Simulation summary

According to DFT-r2SCAN, amorphous Si51Al38B11 oxynitride with 41% N (remark: a learned potential made the glass) has a low-frequency dielectric constant of 7.06.
At the DFT-r2SCAN level, amorphous Nb₂O₅–La₂O₃–ZrO₂ (42.4 mol% Nb₂O₅, 27.1 mol% La₂O₃, 30.5 mol% ZrO₂) (remark: a learned potential made the glass) shows a low-frequency dielectric constant of 21.4.
At the DFT-r2SCAN level, amorphous TiO₂-SiO₂ (molar ratio 75:25) (remark: a learned potential made the glass) shows a low-frequency dielectric constant of 18.2.
According to DFT-r2SCAN, amorphous SnO₂–In₂O₃–SiO₂ (69.6 mol% SnO₂, 24.2 mol% In₂O₃, 6.2 mol% SiO₂) (remark: a learned potential made the glass) has a low-frequency dielectric constant of 14.4.
At the DFT-r2SCAN level, amorphous Si₀.₇₁B₀.₂₉O₁.₂₄N₀.₄₁ (remark: a learned potential made the glass) shows a low-frequency dielectric constant of 4.34.
According to DFT-r2SCAN, amorphous Hf₀.₅₄La₀.₄₆O₁.₀₂N₀.₅ (remark: a learned potential made the glass) has a low-frequency dielectric constant of 22.9.
According to DFT-r2SCAN, amorphous B₄₀H₃₁N₂₉ (2.009 g/cm3) (remark: a learned potential made the glass) has a low-frequency dielectric constant of 6.06.
At the DFT-r2SCAN level, amorphous SiO₂–GeO₂–Al₂O₃ (76.3 mol% SiO₂, 16.1 mol% GeO₂, 7.5 mol% Al₂O₃) (remark: a learned potential made the glass) shows a low-frequency dielectric constant of 4.38.
According to DFT-r2SCAN, amorphous Al₂O₃–HfO₂–TiO₂ (38.9 mol% Al₂O₃, 54.2 mol% HfO₂, 6.9 mol% TiO₂) (remark: a learned potential made the glass) has a low-frequency dielectric constant of 13.6.
According to DFT-r2SCAN, amorphous Ta66Hf18Sr11Sc5 oxide (remark: a learned potential made the glass) has a low-frequency dielectric constant of 16.6.
At the DFT-r2SCAN level, amorphous Al₀.₆₅La₀.₂₁B₀.₁₄O₀.₇₂N₀.₅₂ (remark: a learned potential made the glass) shows a low-frequency dielectric constant of 12.7.
According to DFT-r2SCAN, amorphous TiO₂–HfO₂–Al₂O₃ (53.5 mol% TiO₂, 39.6 mol% HfO₂, 7 mol% Al₂O₃) (remark: a learned potential made the glass) has a low-frequency dielectric constant of 21.0.
At the DFT-r2SCAN level, amorphous HfO₂–MgO–SiO₂ (63 mol% HfO₂, 22 mol% MgO, 15 mol% SiO₂) (remark: a learned potential made the glass) shows a low-frequency dielectric constant of 14.7.
According to DFT-r2SCAN, amorphous SiO₂-Na₂O (molar ratio 88.9:11.1) (remark: a learned potential made the glass) has a low-frequency dielectric constant of 5.05.
At the DFT-r2SCAN level, amorphous Y₂O₃–ZrO₂–HfO₂ (25.8 mol% Y₂O₃, 47.8 mol% ZrO₂, 26.4 mol% HfO₂) (remark: a learned potential made the glass) shows a low-frequency dielectric constant of 20.4.
According to DFT-r2SCAN, amorphous ZrO₂–SrO–Al₂O₃ (71.7 mol% ZrO₂, 19.6 mol% SrO, 8.7 mol% Al₂O₃) (remark: a learned potential made the glass) has a low-frequency dielectric constant of 18.2.
According to DFT-r2SCAN, amorphous In₂O₃–SnO₂–SiO₂–ZnO (22.7 mol% In₂O₃, 36.8 mol% SnO₂, 27 mol% SiO₂, 13.5 mol% ZnO) (remark: a learned potential made the glass) has a low-frequency dielectric constant of 12.3.
At the DFT-r2SCAN level, amorphous Sn49Ga40In11 oxide (remark: a learned potential made the glass) shows a low-frequency dielectric constant of 13.5.
At the DFT-r2SCAN level, amorphous Ta₂O₅–SiO₂–HfO₂ (35.1 mol% Ta₂O₅, 43.2 mol% SiO₂, 21.6 mol% HfO₂) (remark: a learned potential made the glass) shows a low-frequency dielectric constant of 11.7.
According to DFT-r2SCAN, amorphous As₅₀Se₃₈Sb₁₂ (remark: a learned potential made the glass) has a low-frequency dielectric constant of 15.6.
According to DFT-r2SCAN, amorphous B₂O₃–SiO₂–K₂O–Al₂O₃ (44.3 mol% B₂O₃, 36.1 mol% SiO₂, 12.3 mol% K₂O, 7.4 mol% Al₂O₃) (remark: a learned potential made the glass) has a low-frequency dielectric constant of 5.06.
According to DFT-r2SCAN, amorphous Zr57Hf32Al11 oxide (remark: a learned potential made the glass) has a low-frequency dielectric constant of 20.6.
At the DFT-r2SCAN level, amorphous In₂O₃-WO₃-HfO₂ (molar ratio 73.9:13.9:12.2) (remark: a learned potential made the glass) shows a low-frequency dielectric constant of 17.9.
According to DFT-r2SCAN, amorphous Al₂O₃–SnO₂–ZnO (25 mol% Al₂O₃, 38.7 mol% SnO₂, 36.2 mol% ZnO) (remark: a learned potential made the glass) has a low-frequency dielectric constant of 11.2.